Task: estimate the r²SCAN result for HfTiCSe in R3m.
Answer: 5d-projected local density of states at the Fermi level per eV per hafnium atom 0.19, 3d-projected local density of states at the Fermi level per eV per titanium atom 0.30, 2p-projected local density of states at the Fermi level per eV per carbon atom 0.026 and 4p-projected local density of states at the Fermi level per eV per selenium atom 0.017

Task: estimate the r2SCAN+rVV10 result for C13H14CdCl2N2 in P2/c.
Answer: formation energy -0.20 eV per atom